We ran DFT (r2SCAN) on Sc2CuAl3 (P63/mmc) and found that its unscreened plasma energy of free electrons is 3.62 eV, its least unscreened plasma energy over polarisations is 3.50 eV, its lowest plasmon is 15.14 eV, its plasmonic quality −ε1/ε2 at 633 nm is 0.12, its sunlight absorbed by an opaque piece is 41 % and its daylight through a 10 nm film is 24 %.

We ran r2SCAN+rVV10 on Bi4ScY2Zr (P2/m, monoclinic) and found that its unscreened plasma energy of free electrons is 3.33 eV, its least unscreened plasma energy over polarisations is 3.21 eV, its lowest plasmon is 15.38 eV, its sunlight absorbed by an opaque piece is 56 %, its daylight through a 10 nm film is 28 % and its width of hyperbolic range is 0.00 eV.

We ran DFT (r2SCAN) on AgAlAu (P-6m2, hexagonal) and found that its unscreened plasma energy of free electrons is 6.95 eV, its least unscreened plasma energy over polarisations is 5.80 eV, its lowest plasmon is 12.06 eV, its plasmonic quality −ε1/ε2 at 633 nm is 0.38, its sunlight absorbed by an opaque piece is 28 % and its daylight through a 10 nm film is 17 %.

When Zr2Pd3In (P-3m1) is calculated with DFT (r2SCAN), the unscreened plasma energy of free electrons is 2.59 eV, the lowest plasmon is 12.07 eV, the plasmonic quality −ε1/ε2 at 633 nm is 0.06, the sunlight absorbed by an opaque piece is 46 %, the daylight through a 10 nm film is 38 % and the width of hyperbolic range is 0.00 eV.

When Co3Sn7 (Im-3m) is calculated with DFT (r2SCAN), the unscreened plasma energy of free electrons is 1.63 eV, the lowest plasmon is 15.28 eV, the sunlight absorbed by an opaque piece is 41 %, the daylight through a 10 nm film is 14 % and the mean interband ε2 from 800 to 2500 nm is 43.

We ran DFT (r2SCAN) on YPt5 (P6/mmm) and found that its unscreened plasma energy of free electrons is 5.41 eV, its least unscreened plasma energy over polarisations is 4.76 eV, its lowest plasmon is 21.32 eV, its plasmonic quality −ε1/ε2 at 633 nm is 0.33, its sunlight absorbed by an opaque piece is 32 % and its daylight through a 10 nm film is 20 %.

When ScNb3Sn2C2 (P3m1) is calculated with DFT (r2SCAN), the unscreened plasma energy of free electrons is 4.22 eV, the least unscreened plasma energy over polarisations is 2.18 eV, the lowest plasmon is 17.54 eV, the sunlight absorbed by an opaque piece is 44 %, the daylight through a 10 nm film is 26 % and the width of hyperbolic range is 0.00 eV.

When Nb2RhTi (P4mm, tetragonal) is calculated with DFT (r2SCAN), the unscreened plasma energy of free electrons is 4.77 eV, the least unscreened plasma energy over polarisations is 3.75 eV, the lowest plasmon is 11.17 eV, the plasmonic quality −ε1/ε2 at 633 nm is 0.34, the sunlight absorbed by an opaque piece is 34 % and the daylight through a 10 nm film is 20 %.

We ran DFT (r2SCAN) on MoPdTi4 (P4/mmm, tetragonal) and found that its unscreened plasma energy of free electrons is 4.14 eV, its least unscreened plasma energy over polarisations is 2.86 eV, its lowest plasmon is 11.57 eV, its plasmonic quality −ε1/ε2 at 633 nm is 0.17, its sunlight absorbed by an opaque piece is 36 % and its daylight through a 10 nm film is 19 %.

We ran DFT (r2SCAN) on Sc3Pd2Ge4 (C2/m) and found that its unscreened plasma energy of free electrons is 3.15 eV, its least unscreened plasma energy over polarisations is 2.00 eV, its lowest plasmon is 16.18 eV, its sunlight absorbed by an opaque piece is 47 %, its daylight through a 10 nm film is 21 % and its width of hyperbolic range is 0.00 eV.

We ran r2SCAN+rVV10 on BaPtBiSb (Cmcm) and found that its unscreened plasma energy of free electrons is 3.81 eV, its least unscreened plasma energy over polarisations is 2.47 eV, its lowest plasmon is 11.23 eV, its plasmonic quality −ε1/ε2 at 633 nm is 0.01, its sunlight absorbed by an opaque piece is 46 % and its daylight through a 10 nm film is 37 %.

When Hf6PdSe2 (P-62m, hexagonal) is calculated with DFT (r2SCAN), the unscreened plasma energy of free electrons is 3.05 eV, the least unscreened plasma energy over polarisations is 1.16 eV, the lowest plasmon is 18.90 eV, the plasmonic quality −ε1/ε2 at 633 nm is 0.09, the sunlight absorbed by an opaque piece is 41 % and the daylight through a 10 nm film is 21 %.

When AgInPdTi (F-43m, cubic) is calculated with DFT (r2SCAN), the unscreened plasma energy of free electrons is 3.28 eV, the lowest plasmon is 11.99 eV, the sunlight absorbed by an opaque piece is 49 %, the daylight through a 10 nm film is 30 % and the mean interband ε2 from 800 to 2500 nm is 31.

When AlMgSi (Pnma, orthorhombic) is calculated with DFT (r2SCAN), the unscreened plasma energy of free electrons is 5.72 eV, the least unscreened plasma energy over polarisations is 3.34 eV, the lowest plasmon is 15.64 eV, the sunlight absorbed by an opaque piece is 33 %, the daylight through a 10 nm film is 18 % and the width of hyperbolic range is 0.00 eV.

When HfPRh5 (P4/mmm, tetragonal) is calculated with DFT (r2SCAN), the unscreened plasma energy of free electrons is 4.77 eV, the least unscreened plasma energy over polarisations is 4.67 eV, the lowest plasmon is 16.70 eV, the sunlight absorbed by an opaque piece is 41 %, the daylight through a 10 nm film is 21 % and the width of hyperbolic range is 0.00 eV.

We ran DFT (r2SCAN) on Ga2InSr4 (R-3m, rhombohedral) and found that its unscreened plasma energy of free electrons is 1.89 eV, its lowest plasmon is 10.19 eV, its plasmonic quality −ε1/ε2 at 633 nm is 0.33, its sunlight absorbed by an opaque piece is 40 %, its daylight through a 10 nm film is 32 % and its width of hyperbolic range is 0.00 eV.